Simulation summary

crystal & case & method & remark & thermodynamically stable charge state with the Fermi level at the Si valence band maximum [e] & most stable charge state for a Fermi level at the Si conduction-band edge [e] \\
\hline
a Si dangling bond (backed by two O and one Si) with Al in place of the Si near the interface of SiO2 on Si(001) (model 2) & 0.9 Å into the amorphous SiO2 from interface 1 & TASK & one site in one model; shallow levels aren't counted; the defect moves or rebonds away from this site; the carrier is trapped on other atoms nearby & 0.00 & -1 \\
substitutional S on the Si site with added H near the Si₄O₅N₂/Si(001) interface & 2.9 Å into the Si from interface 1 & r2SCAN meta-GGA & one site in one model; shallow levels aren't counted & 1 & 0.00 \\
B on Si's site with added H near the interface of HfO2 on Si(001) & 0.0 Å into the amorphous HfO2 from interface 1, the upper (001) face of Si against HfO2 & TASK & one site in one model; shallow levels aren't counted; the passivant doesn't stay bonded at the defect; includes a wider rearrangement of the stack & 2 & 0.00 \\
N vacancy with added Cl near the Si₃N₄/Si(001) interface & 0.1 Å into the Si from interface 1 & HSE06 hybrid DFT & one site in one model; shallow levels aren't counted; the defect moves or rebonds away from this site; includes a wider rearrangement of the stack & 2 & 0.00 \\